When a two-dimensional crystal of V2Se3Te (lattice parameters set to Mo2Se3Te values) is calculated with PBE (remark: doubtful), the VBM depth below vacuum is 5.00 eV.

We ran PBEsol on a sheet of Pb2SSe (remark: doubtful) and found that its VBM depth below vacuum is 4.32 eV.

We ran r2SCAN on a sheet of PbSnO2 (+0.75% uniaxial strain along a shortest lattice vector) (remark: doubtful) and found that its VBM depth below vacuum is 6.05 eV.

When a two-dimensional crystal of GeSSe is calculated with r2SCAN (remark: doubtful), the VBM depth below vacuum is 5.98 eV.

When a two-dimensional crystal of CdS (cadmium sulfide) is calculated with PBE, the VBM depth below vacuum is 5.26 eV.

When a sheet of GeTe is calculated with r2SCAN, the VBM depth below vacuum is 4.32 eV.

We ran PBE on a two-dimensional crystal of GaGe2SbS5 (lattice parameters set to ScGe2SbS5 values) (remark: doubtful) and found that its VBM depth below vacuum is 5.86 eV.

When a two-dimensional crystal of SnGeS2Se2 is calculated with revPBE, the VBM depth below vacuum is 5.80 eV.